Within r²SCAN, Y6IrO12 (R-3) (at T = 300 K) is found to have a median mean free path of heat-carrying phonons of 46 nm, a median velocity of the phonons responsible for heat conduction of 3.3 km/s and a κ-weighted median phonon relaxation time of 13 ps.
Within r2SCAN+rVV10, silicon(IV) selenide (SiSe2) (P2_1/c) (at T = 300 K) is found to have a median mean free path of heat-carrying phonons of 22 nm, a median velocity of the phonons responsible for heat conduction of 1.5 km/s and a κ-weighted median phonon relaxation time of 13 ps.
Within r2SCAN+rVV10, BaGd2Se4 (Pnma) (at 300 K) is found to have a median mean free path of heat-carrying phonons of 26 nm, a median velocity of the phonons responsible for heat conduction of 1.8 km/s and a κ-weighted median phonon relaxation time of 13 ps.
Within r2SCAN+rVV10, Ca3PCl3 (Pm-3m) (at T = 300 K) is found to have a median mean free path of heat-carrying phonons of 10 nm, a median velocity of the phonons responsible for heat conduction of 3.0 km/s and a κ-weighted median phonon relaxation time of 4.6 ps.
Within r2SCAN+U, VB2O4 (C2/c) (at 300 K) is found to have a median mean free path of heat-carrying phonons of 86 nm, a median velocity of the phonons responsible for heat conduction of 5.2 km/s and a κ-weighted median phonon relaxation time of 15 ps.
Within r²SCAN, SrVTeO6 (P312) (at 300 K) is found to have a median mean free path of heat-carrying phonons of 18 nm, a median velocity of the phonons responsible for heat conduction of 3.1 km/s and a κ-weighted median phonon relaxation time of 5.7 ps.
Ca4As2S (I-42d) (at T = 600 K) was studied in r²SCAN, where its median mean free path of heat-carrying phonons equals 3.6 nm, its median velocity of the phonons responsible for heat conduction equals 2.4 km/s and its κ-weighted median phonon relaxation time equals 1.4 ps.
Within r²SCAN, beta-distrontium silicate (P2_1/c) (at T = 600 K) is found to have a median mean free path of heat-carrying phonons of 6.8 nm, a median velocity of the phonons responsible for heat conduction of 2.8 km/s and a κ-weighted median phonon relaxation time of 2.1 ps.
Within r²SCAN, Cu2GaAlO4 (P-3m1) (at T = 600 K) is found to have a median mean free path of heat-carrying phonons of 41 nm, a median velocity of the phonons responsible for heat conduction of 4.0 km/s and a κ-weighted median phonon relaxation time of 10 ps.
Within r2SCAN+rVV10, BiIn2SbTe4 (P2/m) (at T = 300 K) is found to have a median mean free path of heat-carrying phonons of 8.9 nm, a median velocity of the phonons responsible for heat conduction of 1.5 km/s and a κ-weighted median phonon relaxation time of 5.4 ps.
IrGe4 (P3_121) (at T = 600 K) was studied in r²SCAN, where its median mean free path of heat-carrying phonons equals 38 nm, its median velocity of the phonons responsible for heat conduction equals 2.5 km/s and its κ-weighted median phonon relaxation time equals 11 ps.
NaNiF3 (Pnma) (at 300 K) was studied in r2SCAN+U, where its median mean free path of heat-carrying phonons equals 13 nm, its median velocity of the phonons responsible for heat conduction equals 2.7 km/s and its κ-weighted median phonon relaxation time equals 4.3 ps.